Computed values

In3GaAl2P3Sb2As [R3] / PET-OMat-S (machine-learned potential) / bulk modulus: 51 GPa
rammelsbergite (NiAs2) [Pnnm], (100) surface, 7.1 Å film / PET-OMat-S (machine-learned potential) / surface energy per unit area: 1.17 J m⁻²